Computed values

Crystal	System	Theory	Remark	Free-surface segregation energy, ΔE_seg^FS, relative to substitutional solute in bulk Cu, for the lowest-energy site on either fracture surface (negative = segregation favored) [eV]
Mg impurity at the fcc-Cu Σ13(431)[-111] STGB	solute concentration at the boundary of 1 atom/0.98 nm²	r2SCAN	not checked against measurements	-0.90